* MgTiMo2O6 (space group Imm2): r²SCAN+U weak magnetisation μ0M 33.0 mT
* Co2VSi (space group Fm-3m): phonons alone in PBEsol, with the spins held in order, at 300 K phonon-limited resistivity at 300 K 64.56 μΩ cm, phonon-limited mean free path of electrons at 300 K 1.9 nm